First-principles data

We ran HSE06 on NbPdPt [I4mm] and found that its mean density of states in a window of roughly ±0.2 eV centred on E_F is 0.366 states/eV per atom, its mean Fermi velocity ⟨v_F⟩ is 5.541 10⁵ m/s, its polycrystalline shear modulus in the Voigt-Reuss-Hill approximation is 75.11 GPa, its isotropic Young's modulus in the Voigt–Reuss–Hill (VRH) scheme is 203.6 GPa and its Poisson's ratio (Voigt–Reuss–Hill average) is 0.355.

When ScPdP [F-43m] is calculated with r²SCAN, the calculated smallest direct gap is 1.228 eV.

We ran rVV10 on BaCu2GeS3Se [P1] ((100)-plane biaxial strain: +2%, cell clamped out of plane) and found that its calculated bandgap is 0.93 eV.

When HfMo3C4 [Cmmm] (at the lattice parameters of HfTa3C4) is calculated with r2SCAN+D3(BJ), the mean density of states in a window of roughly ±0.2 eV centred on E_F is 0.559 states/eV per atom.

When BiAs2PS6 [Pm] is calculated with r2SCAN+D3(BJ), the calculated bandgap is 0.85 eV.

When ZrSe2I2 [C2/m] (+2% equibiaxial strain in (001)) is calculated with MACE-MPA-0+D3(BJ) (machine-learned potential), the cell volume per atom is 32.0 Å³ per atom.

When Ca2SnGeTe4 [P2/m] is calculated with HSE06, the cell volume per atom is 31.3 Å³ per atom.

We ran PBEsol on CdPbSb2 [I-42d] (at the lattice parameters of CdSnSb2) and found that its mean density of states in a window of roughly ±0.2 eV centred on E_F is 0.111 states/eV per atom.

When Pb3SnTe4 [C2/m] is calculated with PET-MAD-S 1.6 (machine-learned potential), the compression modulus is 39 GPa.

When Sn2PbSi [I-42d] (+1% uniaxial strain along [110]) is calculated with r²SCAN, the mean transverse strain ε_trans is -0.253 %.

When TiMo2 [Cmcm] is calculated with MS-PBEl, the mean density of states in a window of roughly ±0.2 eV centred on E_F is 0.853 states/eV per atom.

We ran r²SCAN on Hf2ZrGa3Al6 [Fmmm] (remark: without LO-TO splitting) and found that its highest-frequency Γ mode without LO–TO splitting is 341 cm^-1.

When Zn3Al3Sb2AsSe3 [Cm] is calculated with PBEsol, the formation enthalpy is -0.43 eV per atom.

When yttrium digermanate [C2/m] (-1% equibiaxial strain in (001)) is calculated with DD-RSH-CAM, the calculated bandgap is 8.01 eV.

We ran PBEsol on Mg2ZnO3 [P-3m1] and found that its maximum zone-centre vibrational frequency of the computational cell is 610.8 cm^-1.

When CdHgS2 [Pmc2_1] is calculated with r²SCAN (remark: doubtful), the direction-averaged optical dielectric constant is 7.076 and the long-wavelength refractive index n_∞ averaged over polarisation directions is 2.660.

We ran PBEsol on CsInS2 [I-4m2] and found that its formation enthalpy is -0.94 eV per atom.

We ran PET-OMAD-S (machine-learned potential) on Sr3Be3SbAs2H3 [R3] and found that its cell volume per atom is 16.7 Å³ per atom.

When zinc monosulfide [P3m1] (+2% equibiaxial strain in (11-20)) is calculated with r²SCAN, the strain perpendicular to the (11-20) plane is -1.429 %.

We ran r²SCAN on Hf3ZrCN2 [I4mm] (at the lattice parameters of Hf3NbCN2) and found that its mean density of states in a window of roughly ±0.2 eV centred on E_F is 0.462 states/eV per atom.

When WSeTe [C2/m] is calculated with optB88-vdW, the mean density of states in a window of roughly ±0.2 eV centred on E_F is 0.261 states/eV per atom.

We ran HSE06 on AgCuGa2O4 [P-6m2] ((0001)-plane biaxial strain: -3.6%, cell clamped out of plane) (remark: without LO-TO splitting) and found that its highest-frequency Γ mode without LO–TO splitting is 792 cm^-1.

When Hf3VP4 [P3m1] is calculated with PBEsol, the calculated bandgap is 0.00 eV.

We ran PBEsol+D3(BJ) on MgGa2Se2STe [P1] (remark: doubtful: it includes the strain energy of another functional's geometry) and found that its ΔE_mix vs. P1 MgGa2Se3Te and P1 MgGa2S3Te is 2.908 meV per atom.

When Na2TlPS4 [I-42m] is calculated with PBEsol (remark: doubtful), the lowest Γ-point phonon frequency excluding acoustic modes (imaginary reported as negative) is 37.31 cm^-1.

When AgCd2InS4 [I-42m] (-1.5% equibiaxial strain in (001)) is calculated with r²SCAN, the lowest Γ-point phonon frequency excluding acoustic modes (imaginary reported as negative) is 40.68 cm^-1.

We ran optB86b-vdW on Ga5As4Sb [R3m] and found that its calculated bandgap is 0.00 eV.

We ran PET-MAD-S 1.6 (machine-learned potential) on NaLiZrSe3 [C2/m] (+0.8% equibiaxial strain in (001)) and found that its strain energy E_s is 0.764 meV per atom and its avg. in-plane stress (+ = tension) is 0.676 GPa.

We ran PBEsol on GeSi2 [Imma] (at 2 GPa) (remark: without LO-TO splitting) and found that its highest-frequency Γ mode without LO–TO splitting is 507 cm^-1.

We ran r²SCAN on Na3AuO [Pm-3m] (+3% biaxial strain in the (001) plane) and found that its cell volume per atom is 19.5 Å³ per atom.

When KLaGeF6 [P3] is calculated with PBEsol, the C13 is 28.35 GPa, the C33 is 95.66 GPa, the C44 is 18.75 GPa, the Poisson's ratio (Voigt–Reuss–Hill average) is 0.290, the isotropic aggregate V_P is 3.991 km s⁻¹ and the transverse wave speed c_T in a polycrystalline solid is 2.169 km s⁻¹.

When Zn2Ge [Fm-3m] is calculated with PBEsol, the lowest Γ-point phonon frequency excluding acoustic modes (imaginary reported as negative) is 127.9 cm^-1.